Calculated properties

[SevenNet-0 (machine-learned potential)] LaScGa4 in P6/mmm, #191: energy of formation = -0.62 eV/atom
[SevenNet-l3i5 (machine-learned potential)] CdZn4Te5 in R3m: lowest optical phonon at the zone centre (negative if imaginary) = 25.09 cm⁻¹
[rev-vdW-DF2] LaAt3 in Cmcm, #63: lowest optical phonon at the zone centre (negative if imaginary) = 34.69 cm⁻¹
[PET-MAD-S 1.6 (machine-learned potential)] Bi4SSe5 in C2/m: lowest optical phonon at the zone centre (negative if imaginary) = -32.54 cm⁻¹
[r2SCAN] Al3P2Sb in P3m1, -1.6% uniaxial strain along [11-20]: energy relative to the unstrained cell = 2.222 meV/atom, uniaxial stress, positive in tension = -1.917 GPa
[PET-OMat-S (machine-learned potential)] epsilon-tricobalt nitride, -2.25% isotropic strain within the (11-20) plane: energy relative to the unstrained cell = 9.938 meV/atom, mean in-plane stress, positive in tension = -7.534 GPa
[PBEsol] Mo4GaGeC2 in P-6m2 (remark: without LO-TO splitting): top optical phonon = 616 cm-1
[PBEsol] Zr4GaGeC2 in P-6m2, #187 (remark: without LO-TO splitting): top optical phonon = 577 cm-1
[r2SCAN] In3Al2SbTe6 in C2/m: lattice constant a = 7.407 Å, lattice constant b = 12.74 Å, lattice constant c = 7.998 Å, density = 5.943 g/cm³, mean distance to the nearest neighbour = 2.965 Å, β of the conventional cell = 107.9 °
[HSE06] Tl2In3Cl2Br3 in Cm, #8: calculated band gap = 2.20 eV
[HISS] L12 Pt3Cd (remark: doubtful: differences from other cells or methods may come from unequal k-meshes, smearings or other settings): lowest optical phonon at the zone centre (negative if imaginary) = 118.4 cm⁻¹
[PBEsol] LaMoN2 in P4/mmm, #123 (remark: without LO-TO splitting): top optical phonon = 575 cm-1
[optB88-vdW] TaNb3PN3 in Cm, #8: density of states within about 0.2 eV of the Fermi level = 0.059 states/eV per atom
[PET-OMat-S (machine-learned potential)] MgZnO2 in Pmmn, #59: volume = 9.9 Å³/atom
[CAM-B3LYP] Li2NaInCl6 in R3, #146: calculated smallest direct gap = 8.117 eV
[TASK] Ga3AlBAs5 in R3m, on the lattice of Ga3AlBP5: calculated band gap = 0.78 eV
[PBEsol] GaPOS3 in P1, #1 (remark: doubtful: two programs disagree under PBEsol): hole mass (harmonic mean over directions) = 1.248 m_e
[PBEsol] Fr2KInH2F4 in I4/mmm, #139: energy of formation = -1.91 eV/atom
[SCAN+rVV10] MnAg2AuS4 in I-42m, #121, +1% biaxial (001) strain at constant perpendicular cell length: net moment = 0.27 μB/atom
[BEEF-vdW] NdInOSe2 in P4/nmm, at 3 GPa: volume = 22.0 Å³/atom
[HSE06+D3(BJ)] HfSnS2Se2 in Cm, #8: energy of formation = -1.06 eV/atom
[WC] LaCuRhGe2 in I-4m2, #119: calculated band gap = 0.00 eV
[LDA] In2CdF4 in I4/mmm, #139 (remark: without LO-TO splitting): top optical phonon = 377 cm-1
[HSEsol] CrPd2Ni3P3 in Amm2, #38: net moment = 0.24 μB/atom
[HSEsol] LiAgAl2S4 in I-4, #82, at the lattice parameters of LiAgAl2Se4: calculated band gap = 3.31 eV
[MACE-MPA-0+D3(BJ) (machine-learned potential)] In3AlAs2Sb2 in P3m1, #156: volume = 29.9 Å³/atom
[MACE-MPA-0 (machine-learned potential)] BaAuO2 in P6_3/mmc, #194: energy of formation = -1.52 eV/atom
[rVV10] CS14 in R-3m, #166, under 3 GPa pressure: calculated band gap = 2.06 eV
[PBEsol] Ni6Ge2Si in P-62m, #189, -1% isotropic strain within the (0001) plane: lattice constant a = 6.306 Å, lattice constant c = 2.963 Å, density = 8.551 g/cm³, mean distance to the nearest neighbour = 2.315 Å, shortest distance from Ni to its first shell of neighbours = 2.259 Å, longest distance from Ni to its first shell of neighbours = 2.963 Å
[PBEsol] MoWSi2C4 in P3m1, #156 (remark: without LO-TO splitting): top optical phonon = 816 cm-1
[HSE06+D3(BJ)] AsNS2F6 in C2/m, #12, under 1 GPa pressure: volume = 15.1 Å³/atom
[r2SCAN+rVV10] TaSn3S5Te3 in Pm: density of states within about 0.4 eV of the Fermi level = 0.223 states/eV per atom, highest zone-centre vibration of the computed cell = 346.4 cm⁻¹